First-principles data

At the r²SCAN level, Ba2Ca2O2SeTe (space group P3m1) shows a density of 4.208 g/cm³, a mean distance to the nearest neighbour of 2.468 Å, a lattice constant a of 4.462 Å, a lattice constant c of 13.58 Å and a mean distance from the Ca site to its first shell of neighbours of 2.122 Å.
According to r²SCAN, HfZrSi₂As₂ (space group P4mm, #99) has a density of 7.359 g/cm³, a mean distance to the nearest neighbour of 2.673 Å, a lattice constant a of 3.598 Å, a lattice constant c of 8.290 Å and a mean distance from the Si site to its 8 nearest neighbours of 2.688 Å.